First-principles data

Crystal	Case	Functional	Remark	Shortest adsorbate-surface F(ads)···Ge(surf) contact (non-bonded) [Å]	Largest W-F bond length change upon adsorption [Å]
WF6 adsorbed on Ge(110), with one H on each top Ge atom	coverage 0.74 per nm², intact	r2SCAN+rVV10	the gap nearly closes, so it's sensitive to the cell and method	3.36	0.009